Ni5InP in P4/mmm, no. 123, As incorporated on the P sublattice, 1 in every 4 substituted; r²SCAN; a-axis lattice constant 3.672 Å; unit cell dimension c 6.386 Å; mean distance between the dopant and its 8 nearest neighbours 2.301 Å; relative change in volume per atom 1.386 %
ThRuSi3 in I4mm, no. 107; r²SCAN; a-axis lattice constant 4.227 Å; unit cell dimension c 9.906 Å
Sr3CaIrO6 in R-3c, no. 167, F incorporated on the O sublattice, 1 in every 24 substituted; r²SCAN; a-axis lattice constant 9.752 Å; unit cell dimension c 11.48 Å; ⟨d_NN⟩ at the dopant site 2.179 Å; relative change in volume per atom 0.154 %
BaAl2Se2Te2 in Cccm, no. 66, Br incorporated on the Se sublattice, 1 in every 8 substituted; r²SCAN; a-axis lattice constant 6.572 Å; cell length b 11.92 Å; unit cell dimension c 11.88 Å; mean distance between the dopant and its 2 nearest neighbours 2.622 Å; relative change in volume per atom 0.683 %
Sc5Ir4In in P4/mmm; r²SCAN; a-axis lattice constant 3.135 Å; unit cell dimension c 18.34 Å; D_calc 10.21 g/cm3; avg. NN distance r_NN 2.805 Å; min. internuclear distance 2.758 Å
FrLiPo in P4/nmm, no. 129, Na incorporated on the Li sublattice, 1 in every 8 substituted; HSE; a-axis lattice constant 5.253 Å; unit cell dimension c 8.657 Å; mean distance between the dopant and its 4 nearest neighbours 3.129 Å; relative change in volume per atom 1.878 %
TaW5Mo3 in P-1, Hf substituting for Ta, 1 in 4; r²SCAN; a-axis lattice constant 5.273 Å; cell length b 7.116 Å; unit cell dimension c 8.247 Å; mean distance between the dopant and its 8 nearest neighbours 2.797 Å; relative change in volume per atom 0.383 %
SrBiO2Br in P21/m, Ti substituting for Bi, 1 in 6; HSE; a-axis lattice constant 7.163 Å; cell length b 4.207 Å; unit cell dimension c 7.949 Å; mean distance between the dopant and its 4 nearest neighbours 1.944 Å; relative change in volume per atom -0.781 %